Calculated properties

BaTiO<sub>3</sub>/CaTiO<sub>3</sub> superlattice (perovskite structure, (110) orientation), 1 and 1 cation planes in turn, stress-free
functional: PBEsol
remark: not checked against measurements; functionals give different forms of the perovskite cell
energy relative to 0.5 perovskite BaTiO3 + 0.5 perovskite CaTiO3: 156.1 meV per formula unit